{"formula": "bct In(101)/zircon-type HfSiO4(100)", "xc": "r2SCAN+rVV10", "shortest interatomic distance across the interface [Å]": 2.37, "interface dipole [eV]": -0.200}